Calculated properties

## reactant complex of the gas-phase ligand exchange SiH2(CH3)(N(CH3)2) + BH3 → SiH3N(CH3)2 + BH2CH3, singlet spin state
ωB97X-D3(BJ) results
B-C distance (bond that the reaction forms): 3.30 Å
B-C Mayer bond order (bond that the reaction forms): 0.00

## gas-phase ligand-exchange TS for Nb(CH3)3Cl2 + BH3 → NbH(CH3)2Cl2 + BH2CH3, via the spin-singlet route
ωB97X-D3(BJ) results
B-C distance (forming bond): 2.50 Å
B-C Mayer bond order (forming bond): 0.13

## the transition state of the gas-phase ligand exchange B(CH3)3 + Si(CH3)3(N(CH3)2) → B(CH3)2(N(CH3)2) + Si(CH3)4, singlet path
ωB97X-D3(BJ) results
B-C distance (breaking bond): 2.11 Å
B-C Mayer bond order (breaking bond): 0.37
Si-N distance (breaking bond): 2.18 Å
Si-N Mayer bond order (breaking bond): 0.41
B-N distance (forming bond): 1.53 Å
B-N Mayer bond order (forming bond): 0.87

## transition state of the gas-phase ligand exchange Ni(CH2CHCH2)Cp + BCl3 → NiCpCl + BCl2CH2CHCH2, on the triplet potential energy surface
ωB97X-D3(BJ) results
B-C distance (forming bond): 2.70 Å
B-C Mayer bond order (forming bond): 0.20